Calculated properties

Ti₃Pt₃SnSi₂ (space group Imm2, no. 44) by DFT-r2SCAN (remark: doubtful) -> average electron effective mass 0.59 m_e
K2NaTaO8 (space group I-42m) by DFT-r2SCAN -> average electron effective mass 1.44 m_e
Na₂ThSnS₄ (space group P2/m, no. 10) by DFT-PBEsol -> average electron effective mass 0.93 m_e
ZnTl₂Se₄ (space group P4̄2m, no. 111) by mBJ -> average electron effective mass 0.13 m_e
YCuSSe (space group Cmm2) by r2SCAN+SOC -> average electron effective mass 0.36 m_e
KBeSb (space group P-6m2) by LDA (VWN) -> average electron effective mass 0.43 m_e
LuMoN₃ (space group Cmcm, no. 63) by DFT-r2SCAN -> average electron effective mass 0.84 m_e
BaPbTe2 (space group R3m) by DFT-HSE06 -> average electron effective mass 0.23 m_e
ScAuS2 (space group P3m1) by DFT-r2SCAN -> average electron effective mass 0.85 m_e
LuH2I (space group R-3m) by optB88-vdW -> average electron effective mass 1.63 m_e
CaZnW2O8 (space group I-4) by DFT-PBEsol -> average electron effective mass 0.91 m_e
Li₄ZrS₄ (space group I4̄2m, no. 121) by DFT-PBEsol -> average electron effective mass 0.71 m_e
Ba₃SrZn₄O₈ (space group Pm, no. 6) by DFT-r2SCAN -> average electron effective mass 0.35 m_e
YInGe₂O₇ (space group C2, no. 5) by DFT-PBEsol -> average electron effective mass 0.34 m_e
MgAlInS₄ (space group P222, no. 16) by TM -> average electron effective mass 0.26 m_e
AuGaS₂ (space group I4̄2d, no. 122) by r2SCAN+SOC (remark: doubtful: the gap is so narrow that the bands may be inverted) -> average electron effective mass 0.07 m_e